First-principles data

Calculations on Cl on Se's site next to N on Se's site in 2H-WSe2 (space group P63/mmc) (2H polytype, at the measured lattice, charge 0, C3v symmetry, local vibrational mode: the highest of 3, 2-fold degenerate) with HSE06 yield a harmonic wavenumber of 618 cm-1. With r2SCAN, we obtain for Ga on Si's site next to S on O's site in α-quartz SiO2 (space group P3221) (charge +2, C1 symmetry, local vibrational mode: the only one, mainly a stretch of O-S, in a phonon gap) (remark: may lie within the host's longitudinal optical band) a share of the mode's kinetic energy (on an O 1.60 Å from the defect's S) of 0.66, a share of the mode's kinetic energy (on the defect's S) of 0.25 and an angle of the motion from the c axis (for the defect's S) of 11 degrees. With rev-vdW-DF2//r2SCAN+rVV10, we obtain for the etch step (*O)Si(OH)3 + H2O(g) → *OH + Si(OH)4(g) (H2O breaking the last Si-O back bond, with a neighbouring group of the surface as the proton's relay; once the site has reacted with 2 H2O) on Si2N2O (amorphous, surface groups per nm²: 1.7 NH2, 3.4 OH, 3.4 NH) (four-coordinate Si site, Si-O = 1.62/1.63/1.63/1.68 Å in the initial state, 1.68 Å bond dissociates, 1.18 nm² periodic cell) (remark: not checked against measurements; one patch of a glass that a learned potential made; one site of one small amorphous model; the surface is metastable, as it has a lower form) an adsorption energy before reaction (negative if bound) of -0.67 eV. Calculations on an O vacancy with added N near the interface of amorphous La2O3 on amorphous SiO2 (1.8 Å into the amorphous La2O3 from interface 1) with TASK (remark: one site in one model; the passivant doesn't stay bonded at the defect; the defect moves or rebonds away from this site; includes a wider rearrangement of the stack; an unsure charge correction; its depth differs with its charge; the same calculation in HSE06 missed its lab check) yield a transition level above valence band of amorphous La2O3 (+5/+4) of 1.52 eV. With r2SCAN ΔSCF on r2SCAN+rVV10 geometries, we obtain for an Al atom (in CH3AlCl; bonded to C and Cl, and to 2 O of the surface) of the adsorbed product of the step O-H* + AlMe2Cl → O-AlMeCl* + CH4 on hydroxylated monoclinic ZrO2(-111), with 4.5 bridging OH per nm² (coverage 0.75 per nm²) (remark: not checked against measurements; the product may have lower forms) a core-level Al 2p3/2 binding-energy shift (relative to Al bonded to 2 C and Cl in gaseous AlMe2Cl) of -2.41 eV, an initial-state part of the Al 2p3/2 shift (relative to Al bonded to 2 C and Cl in gaseous AlMe2Cl) of -1.01 eV and a final-state (screening) part of the Al 2p3/2 shift (relative to Al bonded to 2 C and Cl in gaseous AlMe2Cl) of -1.40 eV. With PBEsol on r2SCAN+rVV10 geometries, we obtain for a short-circuited TaN(111)/Hf0.5Zr0.5O2(001)/TaN(111) capacitor with a polar Pca2_1 film and Ta-terminated electrodes (8-cation-plane film, ordered alloy, TaN (rock salt) strained in-plane to the film, abrupt interfaces, single domain, P referenced to cubic fluorite, top interface short of 1/2 O per outermost cation, P pointing away from the top interface) (remark: not checked against measurements; an electrode reconstructed) an out-of-plane electric field in the film (negative if it opposes the polarization) of 2.9 MV/cm. Calculations on V_Ge near the interface of HfO2/SiO2 on Si0.5Ge0.5(001) strained to Si (interface 1, upper (001) surface of Si0.5Ge0.5 adjoining SiO2: site 1.7 Å within Si0.5Ge0.5, bonded to 4 Si) with TASK (remark: one site in one model; includes a wider rearrangement of the stack; the same calculation in HSE06 missed its lab check) yield a transition level above valence band of Si0.5Ge0.5 (0/-1) of 0.11 eV. Calculations on gaseous Co(CH3NC(CH2)NCH3)(Me-amd) (Me-amd: N,N'-dimethylacetamidinate) with r2SCAN-D4//ωB97X-D3(BJ) (remark: the singlet is spin-contaminated, so the true gap may be twice this; a ground state's spin is unsure) yield an energy of the singlet relative to the quintet of -24.2 kJ/mol. Calculations on Ru(acac)3 adsorbed on Si-precovered Ru(10-15) (5.9 Si/nm²) (1.69 nm² cell, acac: acetylacetonate) with rev-vdW-DF2 yield a shortest bond from adsorbate O to surface Si of 1.88 Å, a shortest bond from adsorbate C to surface Ru of 2.22 Å, a shortest bond from adsorbate O to surface Ru of 2.00 Å, a longest C-C bond length within the adsorbate of 1.53 Å, a longest Ru-O bond length within the adsorbate of 2.13 Å and a longest C-O bond length within the adsorbate of 1.42 Å. With rev-vdW-DF2, we obtain for an ordered monolayer of the thiol C10H5F17S (R-SH → RS* + ½ H2, R = 1H,1H,2H,2H-perfluorodecyl) on clean iridium (111) surface (remark: this kind of calculation missed its lab check) a packing density with the lowest energy per molecule (out of 2.24, 2.62 and 3.14) of 2.62 molecules/nm². With r2SCAN+rVV10, we obtain for the reaction In-O + HBr → In-Br + H-O of one molecule with one In-O bond in amorphous InGaZnO4 (at one 2.19 Å bond picked as typical, with the attacked In bonded to 6 O, and the leaving O to 4 In at angles of 108°, 112° and 139° to the bond, in the product) (remark: a learned potential made the glass; other bonds change too; the molecule falls apart with no barrier; the attacked bond doesn't fully break) a distance from the attacked In to the leaving O of 2.49 Å, a distance from the attacked In to the molecule's Br of 2.64 Å, a distance from the molecule's Br to the transferred H of 2.12 Å and a distance from the leaving O to the transferred H of 0.98 Å. With rev-vdW-DF2, we obtain for the band of the rock of CH3 bonded to N (the 3rd highest in wavenumber of 3 such; 2 modes per cell) at the reacting site before the step O-H* + O-SiMe2(NMe2)* → (O)2SiMe2* + HNMe2 (earlier: SiMe2(NMe2)2 binds at O-H and loses NMe2 as HNMe2) on hydroxyl-terminated α-Al2O3(0001) (15.3 μ-OH/nm²) (1.4 nm² supercell) (remark: such values missed their lab check in r2SCAN+rVV10) a harmonic wavenumber (intensity-weighted mean) of 1062 cm-1. With r2SCAN ΔSCF on HSE06 geometries, we obtain for an O atom (bonded to 2 Si at 1.62 to 1.64 Å with an angle of 167°; 5.4 Å from the defect's centre; 0.5 Å into the amorphous Si4O5N2 from the interface) at an N vacancy (charge 0; spin moment 1 μB; 1.6 Å into the amorphous Si4O5N2 from the interface) in a stack of Si4O5N2 on (001)-oriented Si (remark: atoms' shifts narrowly missed their lab check; one small model of the interface; the mean of any spin-split line; the carrier is trapped on other atoms nearby) a core-level O 1s binding-energy shift (relative to the same atom without the defect) of -0.05 eV. Calculations on a primary knock-on aluminum atom in aluminium antimonide (space group F-43m, cubic) (9.95 eV transferred to an atom coordinated to 4 Sb, single event, 144 atoms per cell, 0 K, initial momentum along [0.27 -0.77 1], 48° off the direction to a bonded atom, Al lying 4.2 Å downrange at a lateral offset of 1.1 Å) with r2SCAN molecular dynamics yield a distance of the struck atom from its site (at 35.76 fs) of 2.50 Å, a distance of the struck atom from its site (at 53.7 fs) of 3.44 Å, a distance of the struck atom from its site (at 81.05 fs) of 4.45 Å, a distance of the struck atom from its site (at 123.69 fs) of 5.79 Å, a distance of the struck atom from its site (at 181.85 fs) of 5.18 Å and a distance of the struck atom from its site (at 274.38 fs) of 4.78 Å. Calculations on a short-circuited capacitor of tetragonal P4mm PbTiO3 (001) between a SrO-terminated SrRuO3(001) bottom electrode and a SrO-terminated SrVO3(001) top electrode (17 cation planes thick, ending in TiO2, cubic perovskite SrRuO3 and cubic perovskite SrVO3 strained to fit the film, abrupt single-domain model, polarized away from the top interface, reached by spontaneous reversal from the opposite polarity) with PBEsol on r2SCAN+rVV10 geometries (remark: not checked against measurements; carriers spilled into the film in r2SCAN+rVV10, so barriers and fields reflect a pinned band edge, not the interface) yield an out-of-plane electric field in the film (negative if it opposes the polarization) of -3.3 MV/cm. With HSE06, we obtain for V on Si's site with added H near the interface of nitrided SiO2 on the polar faces of 4H-SiC (4H-SiC (0001) Si-face/SiO2 after nitridation, interface 1, 3.1 Å into the 4H-SiC) (remark: one site in one model; not checked against measurements) a binding energy (positive if bound) relative to a free H atom (charge +1 before and after) of 2.06 eV, a binding energy (positive if bound) relative to a free H atom (charge 0 before and after) of 1.51 eV, a binding energy (positive if bound) relative to a free H atom (charge -1 before and after) of 0.96 eV, a binding energy (positive if bound) relative to a free H atom (Fermi level at the VBM of 4H-SiC) of 2.74 eV, a binding energy (positive if bound) relative to a free H atom (Fermi level at mid-gap of 4H-SiC) of 1.51 eV and a binding energy (positive if bound) relative to a free H atom (Fermi level at the CBM of 4H-SiC) of 1.77 eV.